First-principles data

Compound & Space group & System & Functional & Surface formation energy [J m-2] \\
\hline
MoSb$_{2}$Y$_{6}$ & P-62m & (11-21) slab & r²SCAN & 1.13 \\
CdZn2O3 & Cmc21 & (010) surface & r²SCAN & 1.02 \\
L12 MnNi3 & Pm-3m & (111) surface & r²SCAN & 2.19 \\
Heusler ScPd2Sn & Fm-3m & (111) surface & r²SCAN & 1.41 \\
Al$_{2}$BaC$_{2}$ & P2$_{1}$/m & (001) slab & r²SCAN & 0.93 \\
N$_{2}$O$_{6}$Sc$_{7}$ & Cmcm & (130) slab & r²SCAN & 1.38 \\
BeCdMg$_{2}$S$_{4}$ & Pmn2$_{1}$ & (110) slab & r2SCAN+rVV10 & 0.65 \\
C$_{2}$CdTeZr$_{3}$ & P3m1 & (0001) slab & r²SCAN & 0.45 \\